DFT results

Within RPBE ΔSCF on r2SCAN+rVV10 geometries, a Pt atom (bonded to 8 C) of intact adsorbed Pt(MeCp)Me3 on Ir(111)-(2×2) with 0.25 ML of O in fcc sites (coverage 0.98 per nm²) (remark: its lab check passed, but had no case like this; its calibration, in a metal, may not carry over; less sure for a transition metal in a compound) is found to have an E_B(Pt 4f7/2) (E_F = 0, calibrated to one experimental line) of 73.21 eV.

Within PBEsol ΔSCF on r2SCAN+rVV10 geometries, a surface Pt atom (bonded to 9 Pt, and to Mo of the adsorbate; level with the adsorbate-free surface's top heavy atom) beside the adsorbed product of the step MoO2Cl2 → MoOCl2* + O* on bare Pt(111) (coverage 0.94 per nm²) (remark: its lab check passed, but had no case like this; the program warned about the relaxation's electronic state; the product may have lower forms) is found to have an E_B(Pt 4f7/2) (E_F = 0, calibrated to one experimental line) of 70.82 eV and a Pt 4f7/2 relative binding energy (substrate line set to zero) of -0.24 eV.

A Pt atom (in C2H6Pt; bonded to 2 C, and to 2 Si of the surface) of reacted Pt(MeCp)Me3 (split into C8H13Pt (on Si) and CH3 (on Si)) on bare Si(100), with buckled dimers (p(2×2)) (coverage 0.85 per nm²) was studied in HSE06 ΔSCF on r2SCAN+rVV10 geometries (remark: its lab check passed, but had no case like this; its calibration, in a metal, may not carry over; other products may be lower; less sure for a transition metal in a compound), where its Pt 4f7/2 core-level binding energy (CLBE, from the surface's pre-adsorption vacuum level, aligned to one measured peak) equals 77.70 eV.

A Pt atom (in C7H10Pt; bonded to 3 C, and to 3 Co of the surface) of reacted Pt(MeCp)Me3 (split into C7H10Pt (on Co) and 2 × CH3 (on Co)) on bare Co(0001) surface (coverage 1.19 per nm²) was studied in r2SCAN ΔSCF on r2SCAN+rVV10 geometries (remark: its lab check passed, but had no case like this; its calibration, in a metal, may not carry over; other products may be lower; less sure for a transition metal in a compound), where its E_B(Pt 4f7/2) (E_F = 0, calibrated to one experimental line) equals 71.41 eV.

Within r2SCAN ΔSCF on r2SCAN+rVV10 geometries, a Pt atom (bonded to 4 C, and to 2 Si of the surface) of intact adsorbed Pt(MeCp)Me3 on bare TiSi₂ (001) substrate (C54 phase) (coverage 0.64 per nm²) (remark: its lab check passed, but had no case like this; the thin slab distorts; the surface is metastable, as it has a lower form; partly dissociated, with a bond stretched by over 18%; its calibration, in a metal, may not carry over; at best metastable, as a reacted form is lower; less sure for a transition metal in a compound) is found to have an E_B(Pt 4f7/2) (E_F = 0, calibrated to one experimental line) of 73.17 eV.

Within RPBE ΔSCF on r2SCAN+rVV10 geometries, a Pt atom (bonded to 4 P) of gaseous tetrakis(trifluorophosphine)platinum (Pt(PF3)4) (isolated molecule) (remark: its lab check passed, but lacked some of these elements; its calibration, in a metal, may not carry over; less sure for a transition metal in a compound) is found to have a Pt 4f7/2 ionization potential (IP, relative to vacuum, aligned to one experimental line) of 80.21 eV.